First-principles data

Within HSE06 (on a learned potential's structures, which DFT didn't relax again where its forces were small, with any size correction from that potential's own relaxations, and in HSE06's lattice), Ca2In2O5 in Pnma is found to have a HSE06 diffusion barrier for interstitial copper along the most favourable path of 0.789 eV.